When the 8 Ga atoms in amorphous mixed oxide of indium, gallium and zinc in the atomic proportions 5:1:3 (defect-free, melt-quenched sample 5) is calculated with HSE06 on r2SCAN geometries (remark: such values missed their lab check; a learned potential made the glass), the mean size of the quadrupole coupling C_Q of ⁷¹Ga (over all) is 11.7 MHz and the mean size of the quadrupole coupling C_Q of ⁷¹Ga (over the 7 bonded to 4 O) is 11.8 MHz.